First-principles data

| Formula | Space group | Functional | Formation energy [eV per atom] |
|---|---|---|---|
| NaVSi2O6 | C2/c | revPBE+D3 | -2.48 |